Simulation summary

Compound & Case & Functional & Remark & Lower bound on log₁₀(r_Si3N4/r_SiO2) at 150 °C & Lower bound on log₁₀(r_Si3N4/r_SiO2) at 250 °C & Lower bound on log₁₀(r_Si3N4/r_SiO2) at 350 °C & Upper limit of log10 of the uptake rate on Si3N4 over that on SiO2 at 150 °C & Upper limit of log10 of the uptake rate on Si3N4 over that on SiO2 at 250 °C & Upper limit of log10 of the uptake rate on Si3N4 over that on SiO2 at 350 °C \\
\hline
surface pair a-Si3N4 (NH2 at 4.3 nm⁻², NH at 4.3 nm⁻²) versus a-SiO2 (OH at 4.1 nm⁻²) & initial uptake of tricarbonyl(1,3-cyclohexadiene)ruthenium with no inhibitor, partial pressure of the precursor: 10 Pa & transition-state theory on rev-vdW-DF2//r2SCAN+rVV10 (no better than guessing on published processes) & this method missed its lab check on sticking probabilities; first steps on ideal surfaces, not a film's selectivity; one patch of a glass that a learned potential made; the limits are for a further step that takes 1 s or no time; the slab has a lower form; this approach missed its lab check on selectivity; uptake on SiO2 may be too low & -11.1 & -8.8 & -7.2 & -1.7 & 0.6 & 0.4 \\